First-principles data

- Te0.45Ge0.3Sb0.13As0.12 glass: r²SCAN+rVV10 (remark: a learned potential made the glass) harmonic heat capacity at 500 K 0.237 kJ/(kg K), harmonic heat capacity at 600 K 0.238 kJ/(kg K)
- amorphous C89Si11 at 3.020 g/cm³: r²SCAN+rVV10 (remark: a learned potential made the glass) harmonic heat capacity at 500 K 1.15 kJ/(kg K), harmonic heat capacity at 600 K 1.30 kJ/(kg K)
- Te-Si-Se glass (30 at.% Si and 20 at.% Se, balance Te): r²SCAN+rVV10 (remark: a learned potential made the glass) harmonic heat capacity at 500 K 0.274 kJ/(kg K), harmonic heat capacity at 600 K 0.277 kJ/(kg K)
- amorphous Zn63In24Ga13 oxide: r²SCAN+rVV10 (remark: a learned potential made the glass) harmonic heat capacity at 500 K 0.514 kJ/(kg K), harmonic heat capacity at 600 K 0.528 kJ/(kg K)
- Hf0.52Zr0.31Si0.17O2 glass: r²SCAN+rVV10 (remark: a learned potential made the glass) harmonic heat capacity at 100 K 0.140 kJ/(kg K), harmonic heat capacity at 150 K 0.212 kJ/(kg K), harmonic heat capacity at 200 K 0.269 kJ/(kg K), harmonic heat capacity at 250 K 0.313 kJ/(kg K), harmonic heat capacity at room temperature 0.346 kJ/(kg K), harmonic heat capacity at 400 K 0.389 kJ/(kg K)
- amorphous cobalt-iron-niobium-silicon (50 at.% Co, 21 at.% Fe, 12 at.% Nb and 17 at.% Si): r2SCAN meta-GGA (remark: a learned potential made the glass) harmonic heat capacity at 100 K 0.224 kJ/(kg K), harmonic heat capacity at 150 K 0.309 kJ/(kg K), harmonic heat capacity at 200 K 0.354 kJ/(kg K), harmonic heat capacity at 250 K 0.380 kJ/(kg K), harmonic heat capacity at room temperature 0.396 kJ/(kg K), harmonic heat capacity at 400 K 0.413 kJ/(kg K)
- C7H3 glass (ρ = 2.425 g/cm³): r²SCAN+rVV10 (remark: a learned potential made the glass; the glass is under strong stress) harmonic heat capacity at 500 K 1.46 kJ/(kg K), harmonic heat capacity at 600 K 1.69 kJ/(kg K)
- hafnium silicon oxynitride glass (Si/(Hf+Si) = 0.05, N/(N+O) = 0.5): r²SCAN+rVV10 (remark: a learned potential made the glass) harmonic heat capacity at 500 K 0.295 kJ/(kg K), harmonic heat capacity at 600 K 0.305 kJ/(kg K)
- amorphous Zr48Al31Hf21 oxide: r²SCAN+rVV10 (remark: a learned potential made the glass) harmonic heat capacity at 500 K 0.523 kJ/(kg K), harmonic heat capacity at 600 K 0.544 kJ/(kg K)
- Si0.44Te0.37Ge0.19 glass: r²SCAN+rVV10 (remark: a learned potential made the glass) harmonic heat capacity at 500 K 0.326 kJ/(kg K), harmonic heat capacity at 600 K 0.330 kJ/(kg K)
- Ge0.45Se0.29Te0.15Sb0.11 glass: r²SCAN+rVV10 (remark: a learned potential made the glass) harmonic heat capacity at 500 K 0.279 kJ/(kg K), harmonic heat capacity at 600 K 0.280 kJ/(kg K)
- amorphous Sn47Zn40In13 oxide: r²SCAN+rVV10 (remark: a learned potential made the glass) harmonic heat capacity at 100 K 0.180 kJ/(kg K), harmonic heat capacity at 150 K 0.262 kJ/(kg K), harmonic heat capacity at 200 K 0.325 kJ/(kg K), harmonic heat capacity at 250 K 0.371 kJ/(kg K), harmonic heat capacity at room temperature 0.405 kJ/(kg K), harmonic heat capacity at 400 K 0.447 kJ/(kg K)
- non-crystalline W0.74P0.18Pt0.08: r2SCAN meta-GGA (remark: a learned potential made the glass) harmonic heat capacity at 500 K 0.155 kJ/(kg K), harmonic heat capacity at 600 K 0.156 kJ/(kg K)
- S0.74Ga0.26 glass: r²SCAN+rVV10 (remark: a learned potential made the glass) harmonic heat capacity at 500 K 0.569 kJ/(kg K), harmonic heat capacity at 600 K 0.577 kJ/(kg K)
- amorphous In64Ga23Hf13 oxide: r²SCAN+rVV10 (remark: a learned potential made the glass) harmonic heat capacity at 500 K 0.420 kJ/(kg K), harmonic heat capacity at 600 K 0.433 kJ/(kg K)
- silicon boron calcium oxynitride glass (B/(Si+B+Ca) = 0.21, Ca/(Si+B+Ca) = 0.08, N/(N+O) = 0.2): r²SCAN+rVV10 (remark: a learned potential made the glass) harmonic heat capacity at 500 K 0.994 kJ/(kg K), harmonic heat capacity at 600 K 1.06 kJ/(kg K)
- Zn0.52In0.29Si0.19O1.33 glass: r²SCAN+rVV10 (remark: a learned potential made the glass) harmonic heat capacity at 100 K 0.214 kJ/(kg K), harmonic heat capacity at 150 K 0.305 kJ/(kg K), harmonic heat capacity at 200 K 0.375 kJ/(kg K), harmonic heat capacity at 250 K 0.427 kJ/(kg K), harmonic heat capacity at room temperature 0.466 kJ/(kg K), harmonic heat capacity at 400 K 0.518 kJ/(kg K)
- non-crystalline Fe0.69Cr0.21Nb0.1: r2SCAN meta-GGA (remark: a learned potential made the glass; some cells are partly ordered) harmonic heat capacity at 500 K 0.413 kJ/(kg K), harmonic heat capacity at 600 K 0.417 kJ/(kg K)
- amorphous Ge31In18S41Te10: r²SCAN+rVV10 (remark: a learned potential made the glass) harmonic heat capacity at 500 K 0.352 kJ/(kg K), harmonic heat capacity at 600 K 0.355 kJ/(kg K)
- amorphous Ge26Te40Se34: r²SCAN+rVV10 (remark: a learned potential made the glass) harmonic heat capacity at 500 K 0.254 kJ/(kg K), harmonic heat capacity at 600 K 0.255 kJ/(kg K)
- Te0.42Sb0.38As0.2 glass: r²SCAN+rVV10 (remark: a learned potential made the glass) harmonic heat capacity at 500 K 0.215 kJ/(kg K), harmonic heat capacity at 600 K 0.216 kJ/(kg K)
- non-crystalline Fe0.58B0.26Ta0.16: r2SCAN meta-GGA (remark: a learned potential made the glass) harmonic heat capacity at 100 K 0.172 kJ/(kg K), harmonic heat capacity at 150 K 0.239 kJ/(kg K), harmonic heat capacity at 200 K 0.281 kJ/(kg K), harmonic heat capacity at 250 K 0.309 kJ/(kg K), harmonic heat capacity at room temperature 0.328 kJ/(kg K), harmonic heat capacity at 400 K 0.351 kJ/(kg K)
- Hf0.54Y0.24Al0.11Ti0.11O1.82 glass: r²SCAN+rVV10 (remark: a learned potential made the glass) harmonic heat capacity at 500 K 0.404 kJ/(kg K), harmonic heat capacity at 600 K 0.418 kJ/(kg K)
- Se0.36Sb0.33Ge0.31 glass: r²SCAN+rVV10 (remark: a learned potential made the glass) harmonic heat capacity at 500 K 0.270 kJ/(kg K), harmonic heat capacity at 600 K 0.271 kJ/(kg K)
- amorphous In65Zn18Ga11Si6 oxide: r²SCAN+rVV10 (remark: a learned potential made the glass) harmonic heat capacity at 100 K 0.180 kJ/(kg K), harmonic heat capacity at 150 K 0.261 kJ/(kg K), harmonic heat capacity at 200 K 0.322 kJ/(kg K), harmonic heat capacity at 250 K 0.367 kJ/(kg K), harmonic heat capacity at room temperature 0.399 kJ/(kg K), harmonic heat capacity at 400 K 0.440 kJ/(kg K)
- non-crystalline Fe0.69Co0.16Sc0.15: r2SCAN meta-GGA (remark: a learned potential made the glass; some cells are partly ordered) harmonic heat capacity at 500 K 0.444 kJ/(kg K), harmonic heat capacity at 600 K 0.447 kJ/(kg K)
- silicon aluminum oxynitride glass (Al/(Si+Al) = 0.43, N/(N+O) = 0.1): r²SCAN+rVV10 (remark: a learned potential made the glass) harmonic heat capacity at 100 K 0.241 kJ/(kg K), harmonic heat capacity at 150 K 0.401 kJ/(kg K), harmonic heat capacity at 200 K 0.540 kJ/(kg K), harmonic heat capacity at 250 K 0.656 kJ/(kg K), harmonic heat capacity at room temperature 0.752 kJ/(kg K), harmonic heat capacity at 400 K 0.893 kJ/(kg K)
- Hf0.59Nb0.29Y0.12O2.08 glass: r²SCAN+rVV10 (remark: a learned potential made the glass) harmonic heat capacity at 500 K 0.389 kJ/(kg K), harmonic heat capacity at 600 K 0.402 kJ/(kg K)
- Ta0.56Nb0.3Bi0.14O2.36 glass: r²SCAN+rVV10 (remark: a learned potential made the glass) harmonic heat capacity at 100 K 0.142 kJ/(kg K), harmonic heat capacity at 150 K 0.205 kJ/(kg K), harmonic heat capacity at 200 K 0.255 kJ/(kg K), harmonic heat capacity at 250 K 0.292 kJ/(kg K), harmonic heat capacity at room temperature 0.319 kJ/(kg K), harmonic heat capacity at 400 K 0.356 kJ/(kg K)
- In0.46Ga0.24Zn0.2Sn0.1O1.45 glass: r²SCAN+rVV10 (remark: a learned potential made the glass) harmonic heat capacity at 100 K 0.183 kJ/(kg K), harmonic heat capacity at 150 K 0.264 kJ/(kg K), harmonic heat capacity at 200 K 0.326 kJ/(kg K), harmonic heat capacity at 250 K 0.372 kJ/(kg K), harmonic heat capacity at room temperature 0.405 kJ/(kg K), harmonic heat capacity at 400 K 0.447 kJ/(kg K)
- non-crystalline Ta0.62Nb0.23B0.08Pd0.07: r2SCAN meta-GGA (remark: a learned potential made the glass) harmonic heat capacity at 500 K 0.171 kJ/(kg K), harmonic heat capacity at 600 K 0.173 kJ/(kg K)
- Hf0.51Al0.34Si0.15O1.83 glass: r²SCAN+rVV10 (remark: a learned potential made the glass) harmonic heat capacity at 500 K 0.452 kJ/(kg K), harmonic heat capacity at 600 K 0.473 kJ/(kg K)